formula	case	theory	remark	C_Q(¹¹⁵In) [MHz]
amorphous InGaZnO₄ with a low mass density of 5.24 g cm⁻³	In atom (bonded to 6 O at 2.08 to 2.63 Å), pristine structure from quench run 1	HSE06 on r2SCAN geometries	such values missed their lab check, which had only other elements; a learned potential made the glass; the sign means little, as η is near 1	219